Relaxed structures from a DFT study of the gas-phase abstraction Pt(MeCp)(CH3)3 + CF3 → Pt(cyclo[C(CH2)CHCHCHCH])(CH3)3 + CHF3

They can include metastable forms and fragments. Learned potentials proposed many of the starting structures.

The reactants' complex (10 C, 3 F, 16 H and 1 Pt atoms, doublet), relaxed in ωB97X-D3(BJ):
30
pbc="F F F"
Pt 0.576 -0.52 -0.147
C 0.693 -0.082 -2.147
H 1.075 -0.957 -2.696
H -0.312 0.159 -2.524
H 1.355 0.772 -2.348
C 2.559 -1.015 -0.323
H 2.643 -2.045 -0.703
H 3.045 -0.957 0.664
H 3.09 -0.346 -1.015
C 1.264 1.37 0.226
H 1.634 1.413 1.264
H 0.44 2.09 0.111
H 2.082 1.664 -0.446
C -1.18 0.628 2.514
H -0.271 0.808 3.107
H -2.007 0.42 3.212
H -1.422 1.549 1.965
C -0.989 -0.526 1.573
C -0.103 -1.628 1.762
H 0.547 -1.779 2.623
C -0.266 -2.527 0.65
H 0.265 -3.468 0.505
C -1.229 -1.97 -0.225
H -1.568 -2.406 -1.164
C -1.673 -0.721 0.332
H -2.439 -0.068 -0.082
F -2.151 2.751 -0.44
C -2.128 2.755 -1.764
F -2.611 1.625 -2.256
F -0.921 3.013 -2.228
